First-principles data

GaInSSe [R3m], 2D form, number of layers: 4 | rev-vdW-DF2 (remark: doubtful) | ionization potential (IP): 6.34 eV
Bi2OS2, 2D form | HSE03 | ionization potential (IP): 5.25 eV
BiAgSCl2 [Cmcm], (100)-oriented surface, 4.0 Å slab | PBE0@PBE | ionization potential (IP): 7.53 eV
AlInTe3 [Cm], 2D form, 1-layer slab | DFT-LDA | ionization potential (IP): 5.18 eV
aluminum antimonide (AlSb), (110) surface slab, t ≈ 13 Å, outermost Sb atoms replaced with P | DFT (PBEsol) | ionization potential (IP): 4.94 eV
Na5Cl3Br2 [C2/m], (001)-oriented surface, 12.8 Å slab | DFT (PBE) | ionization potential (IP): 6.62 eV
InGa3Se4 [Cm], sheet, 2 layers | DFT-LDA (remark: doubtful) | ionization potential (IP): 5.59 eV
ScAlN2 [R-3m], (11-20) surface, 4.6 Å film | DFT (PBE) | ionization potential (IP): 3.64 eV
thallium(I) oxide (Tl2O), 2D form | r2SCANh+D4 | ionization potential (IP): 5.31 eV
WTiO5 [Pmn21], (100)-oriented surface, 5.7 Å slab | DFT (r2SCAN) | ionization potential (IP): 7.25 eV
NiAs-type MgTe [P63/mmc], (10-10) surface, 7.2 Å film | hybrid DFT (HSE06) | ionization potential (IP): 6.11 eV
silica (SiO2) [I-4], (110)-oriented surface, 18.8 Å slab | DFT (PBEsol) | ionization potential (IP): 8.12 eV [lab value: SiO2 (amorphous): ionisation energy 9.4 eV]